First-principles data

r2SCAN+D4 gives Bi3Ga2Te3Cl9 (P3m1) a volumetric mass density of 4.29 g cm⁻³ and a decomposition energy ΔE$_d$ (compound minus competing phases) of 142 meV/atom.